Calculations on MoAl2 (Cmmm, No. 65) with MN15-L yield a near-Fermi-level density of states (DOS, window half-width ≈ 0.2 eV) of 0.658 states/eV per atom.
Calculations on BaPtZnAl2 (I4mm, No. 107) with r2SCAN meta-GGA yield a near-Fermi-level density of states (DOS, window half-width ≈ 0.2 eV) of 0.621 states/eV per atom, a direction-averaged Drude plasma frequency of 4.940 eV, a ħω_p,ab of 5.407 eV, a free-carrier plasma energy in the c direction of 3.841 eV, a directionally averaged resistivity–mean free path product of 11.61 10⁻¹⁶ Ω m² and an in-plane ρ0 × λ (⊥ c) of 9.623 10⁻¹⁶ Ω m².
Calculations on B19 VPt with optB88-vdW yield a near-Fermi-level density of states (DOS, window half-width ≈ 0.2 eV) of 1.060 states/eV per atom and a Fermi-surface average of vF of 3.056 10⁵ m/s.
Calculations on TiWS2Se2 (Cm, No. 8) with GFN1-xTB (tight binding) (remark: doubtful: it relaxed to a cell whose proportions differ from the given one's by over 8%) yield a near-Fermi-level density of states (DOS, window half-width ≈ 0.2 eV) of 0.579 states/eV per atom, a VRH shear modulus G of 24.57 GPa, a Hill-averaged Young's modulus of 63.25 GPa and a Voigt-Reuss-Hill Poisson ratio ν_VRH of 0.287.
Calculations on CrMn2Ga (Fm-3m, No. 225) (-1.2% biaxial strain in the (001) plane) with SOGGA (remark: doubtful) yield a near-Fermi-level density of states (DOS, window half-width ≈ 0.2 eV) of 0.777 states/eV per atom, a Fermi-surface average of vF of 2.247 10⁵ m/s, a spin polarization near EF of -72.71 %, a max. atomic spin moment ms of 0.925 μ_B, an E(ε) − E(0) of 3.132 meV atom⁻¹ and an average in-plane normal stress (+ tensile, − compressive) of -3.580 GPa.
Calculations on TiPtGe (P-62m, No. 189) with DFT-LDA yield a near-Fermi-level density of states (DOS, window half-width ≈ 0.2 eV) of 0.581 states/eV per atom.
With vdW-DF-cx, we obtain for Sr2Zn3Ge (R-3m, No. 166) a near-Fermi-level density of states (DOS, window half-width ≈ 0.2 eV) of 0.523 states/eV per atom.
Calculations on Ni5Al3 (Cmmm) (+2% biaxial strain in the (010) plane) with OFR2 yield a near-Fermi-level density of states (DOS, window half-width ≈ 0.2 eV) of 0.466 states/eV per atom, an E(ε) − E(0) of 6.186 meV atom⁻¹ and an average in-plane normal stress (+ tensile, − compressive) of 4.416 GPa.
With HSE06 hybrid DFT, we obtain for Ni5ZnAl2 (Cmmm, No. 65) a near-Fermi-level density of states (DOS, window half-width ≈ 0.2 eV) of 0.186 states/eV per atom.
Calculations on Sr2CaAl (P4mm) with GGA-PBEsol yield a near-Fermi-level density of states (DOS, window half-width ≈ 0.2 eV) of 1.031 states/eV per atom, a Fermi-surface average of vF of 3.142 10⁵ m/s, a VRH shear modulus G of 12.32 GPa, a Hill-averaged Young's modulus of 30.68 GPa, a C11 of 37.22 GPa and a C12 of 9.12 GPa.
Calculations on Pd4CuIn3 (P4/mmm, No. 123) with r²SCAN+SOC yield a near-Fermi-level density of states (DOS, window half-width ≈ 0.2 eV) of 0.338 states/eV per atom.
With r2SCAN meta-GGA, we obtain for Ba2Mn2FeCoP4 (C222, No. 21) (at 6 GPa) a near-Fermi-level density of states (DOS, window half-width ≈ 0.2 eV) of 0.637 states/eV per atom.
Calculations on Mo2CSi (Pmm2, No. 25) with GGA-PBEsol yield a near-Fermi-level density of states (DOS, window half-width ≈ 0.2 eV) of 0.483 states/eV per atom, a Fermi-surface average of vF of 4.051 10⁵ m/s, a VRH shear modulus G of 91.44 GPa, a Hill-averaged Young's modulus of 244.4 GPa, a direction-averaged Drude plasma frequency of 4.449 eV and a directionally averaged resistivity–mean free path product of 12.03 10⁻¹⁶ Ω m².
Calculations on V6B3C (Amm2) (on the lattice of Mo6B3C) with MS-B86bl yield a near-Fermi-level density of states (DOS, window half-width ≈ 0.2 eV) of 0.366 states/eV per atom.
With optPBE-vdW, we obtain for Rh2CoAl4 (R-3m) a near-Fermi-level density of states (DOS, window half-width ≈ 0.2 eV) of 0.584 states/eV per atom.
With GGA-PBEsol, we obtain for Ba3SrN4I2 (P1, No. 1) a near-Fermi-level density of states (DOS, window half-width ≈ 0.2 eV) of 0.459 states/eV per atom.